| formula | symmetry | case | method | remark | result |
|---|---|---|---|---|---|
| monoclinic In4Se3S | #6 | nanosheet, 1L | HSE06+D3 | doubtful | CBM depth below vacuum 4.16 eV |
| cubic InCuAgHf (110) surface | #216 | thickness t = 6.9 Å | HSE06 | - | WF 4.46 eV |
| orthorhombic Bi6O3GeS5 | #67 | middle one of the dopant pairs | r²SCANh | doubtful: the moment doesn't fit the electron count, so bands are partly filled on this k-mesh | computed energy of the lowest unoccupied state relative to the highest occupied state 0.000 eV; total spin magnetic moment of the cell 1 μB; largest atomic spin magnetic moment 0.211 μB |
| orthorhombic In2Sc3LuF14 | #44 | - | PBEsol | - | median optical excitation energy 8.302 eV; alloy formation enthalpy from the Cmmm parent compounds Sc2InF7 and Lu2InF7 3.097 meV/atom |
| tetragonal GaIn4As5 (100) surface | #119 | thickness t = 6.4 Å | HSE06 | - | CBM depth below vacuum 4.37 eV |
| triclinic In7P2As2Sb3 | #1 | selenium-on-antimony substitution (site 1 of 3), sublattice concentration 1/6 | HSE06 | - | computed energy of the lowest unoccupied state relative to the highest occupied state 0.000 eV |
| rhombohedral YSr2SbO6 (11-20) surface | #148 | thickness t = 11.7 Å | r2SCAN | - | computed energy gap 2.98 eV |
| tetragonal TlFe2S2 | #139 | - | TM | - | density of states within about 0.4 eV of the Fermi energy 0.478 states/eV per atom |
| CeIrGe3 | I4mm | (100) surface, 4.4 Å film | r2SCAN | - | density of states within about 0.2 eV of the Fermi energy 1.346 states/eV per atom; spin polarization ratio near the Fermi energy 54.19 %; largest atomic spin magnetic moment 0.540 μB |
| hexagonal Zr2S | #194 | neutral sulfur-site vacancy, 24-site supercell, μ_S at the S-rich limit | HSE06 | doubtful: it includes the strain energy of another functional's geometry | formation energy E_f 4.76 eV |
| trigonal Pd6IrCo5 | #156 | middle one of the dopant pairs | HSE06 | doubtful: it includes the strain energy of another functional's geometry | energy change ΔE on forming the pair from isolated defects -0.167 eV |
| monoclinic Y6SiTe3S2 | #12 | - | r2SCAN | - | density of states within about 0.4 eV of the Fermi energy 0.363 states/eV per atom |
| tetragonal Fe2TiZr (110) surface | #123 | thickness t = 6.4 Å | r2SCAN | doubtful | density of states within about 0.2 eV of the Fermi energy 0.923 states/eV per atom; spin polarization ratio near the Fermi energy -35.09 %; largest atomic spin magnetic moment 2.426 μB |
| tetragonal NbTa2Si2 | #127 | tungsten-on-niobium substitution, sublattice concentration 1/6 | SOGGA | - | energy of substitution 0.84 eV |
| hexagonal AuNb4SiC2 (11-20) surface | #187 | thickness t = 4.8 Å | HSE06 | - | computed energy gap 0.00 eV |
| tetragonal La2Mg (110) surface | #123 | thickness t = 5.3 Å | PBEsol | - | density of states within about 0.2 eV of the Fermi energy 1.715 states/eV per atom |
| MgAg2Cu | I-4m2 | (100) surface, 9.8 Å film | v2-sregTM | - | computed energy gap 0.00 eV |
| Cr2TaNbC4 | R-3m | Zr substituting for Nb, 1 in 4 | r2SCAN | doubtful: the cells may differ in a second way, such as a distortion that only some of them made, so their differences needn't come from the stated change | total spin magnetic moment of the cell 16.82 μB |
| tetragonal Sn3CdSe4 | #123 | germanium-on-tin substitution (site 2 of 2), sublattice concentration 1/12 | PET-MAD-S 1.6 (machine-learned potential) | doubtful: the cells may differ in a second way, such as a distortion that only some of them made, so their differences needn't come from the stated change | energy of substitution 0.40 eV |
| hexagonal GaZr3Hf3Sb2 | #189 | - | PBEsol | - | formation energy -0.66 eV/atom |
| monoclinic CrInScF6 | #5 | - | PBEsol+U | - | computed energy gap 2.97 eV |
| monoclinic Ta2Zr4C5 | #12 | - | BEEF-vdW | - | computed energy gap 0.00 eV |
| orthorhombic Cu2Sr3O5 (010) surface | #71 | thickness t = 5.9 Å | PBEsol | - | CBM depth below vacuum 3.28 eV |
| CoPTe | P213 | (001) surface, 5.8 Å film | PET-OMat-S (machine-learned potential) | - | surface energy 0.71 J/m² |